Calculated properties

- dicobalt hexacarbonyl tert-butylacetylene adsorbed on a free monolayer of MoS2, coverage 0.72 per nm², intact: r²SCAN+rVV10 shortest non-bonded adsorbate H to surface S distance 2.61 angstrom, largest adsorption-induced change in Co-Co bond length 0.012 angstrom, maximum adsorption-induced Co–C bond length change -0.011 angstrom